* ZrHf₂CN₂ (Immm), (010) facet, 11.4 Å thick film: optPBE-vdW (remark: doubtful: it includes the strain energy of another functional's geometry) γ_surf 1.76 J/m2
* In₃MnZr (P2/m): PBEsol (remark: not the ground state) magnetic moment 0.68 μ_B/atom
* RhFe₃Sb₈ (P2/m), neutral Fe vacancy (site 1 of 2), 24-atom supercell, elemental reference states: PBEsol E_form 1.16 eV
* K2NiF4-type SnBa₂O₄, Ni-on-Sn substitution, 1 of 5 replaced: HSE06 (remark: doubtful) theoretical maximum gap around the Fermi energy 2.547 eV
* β-As₂Te₃, two-dimensional (2D) nanosheet, number of layers: 3: MVS E_vac − E_CBM 4.11 eV
* Li₂MgSiSe₃S (Cm): PET-OMat-S (machine-learned potential) cell volume per atom 23.0 Å3/atom
* Cs2Na4CuAgO4 (Cmmm): PBEsol (remark: doubtful: it relaxed to a cell whose proportions differ from the given one's by over 8%) cell volume per atom 18.2 Å3/atom
* PdHf₂Ge₂ (P4/mbm): LDA theoretical Eg 0.00 eV
* RuMo₄Ti₃N₈ (Cm), neutral Mo vacancy (site 3 of 4), calculated in a cell of 32 atoms: HSE12 density of states within about 0.4 eV of the Fermi energy 0.185 states/eV per atom
* VTi₂Si₂ (P4/mbm): PBEsol+DMFT maximum dynamically screened moment of a d shell in the paramagnetic state 0.294 μ_B, largest instantaneous d-shell magnetic moment 1.935 μ_B, mass enhancement factor 1.248
* AlAu₂Ti (P4/mmm), (110) facet, 8.6 Å thick film: PBEsol magnetic moment 0.28 μ_B/atom
* In₄Mg₄Ba₅ (C2/m), (101) facet, 4.7 Å thick film: r2SCAN+SOC (remark: doubtful: it includes the strain energy of another functional's geometry) γ_surf 0.51 J/m2
* Ga₂BN₃ (Imm2), (100) facet, 5.9 Å thick film: HLE17 E_vac − E_CBM 4.23 eV
* Ga₂InTi₅ (I4/mcm), neutral In vacancy, 32-atom supercell, elemental reference states: PBEsol E_form 2.47 eV
* Zn₃CdS₂Se₂ (R3m), neutral Cd vacancy, 32-atom supercell, elemental reference states: PBEsol (remark: doubtful) E_form 3.43 eV
* Cd3ZnS3Se (Cm), (010) surface, 4.1 Å film: HSE06 IP 6.74 eV